Compound & Case & Functional & Remark & Bader charge of Ni (ground state) [e] & Bader charge of Ni (with the core hole, counting its charge) [e] & Range of the initial-state Ni 2p3/2 shifts over the like atoms (highest less lowest) [eV] \\
\hline
bare NiSi(010), in the setting Pnma, whose b is the shortest axis & surface Ni atom (bonded to 4 Si, and to C of the adsorbate; 0.3 Å above the adsorbate-free surface's top heavy atom; one of 2 alike) beside intact adsorbed dicobalt hexacarbonyl tert-butylacetylene, coverage 0.44 per nm² & r2SCAN on r2SCAN+rVV10 geometries & the thin slab distorts; the surface is metastable, as it has a lower form; partly dissociated, with a bond stretched by over 18%; a bond of the surface opens & -0.18 & 0.10 & 0.29 \\